DFT results

## slab model of the monoclinic HfO2 (111) surface (P21/c, free-standing, 6 cation layers), Al-doped at the slab center, 2 Al on Hf sites and 1 oxygen vacancy per 49 Å², unpassivated
r2SCAN+rVV10 results
remark: not checked against measurements
average change in bond vectors upon doping, cation layer 1 counted inward from the surface, mean over both sides: 0.04 Å
average change in bond vectors upon doping, cation layer 2 counted inward from the surface, mean over both sides: 0.14 Å
average change in bond vectors upon doping, cation layer 3 counted inward from the surface, mean over both sides: 0.27 Å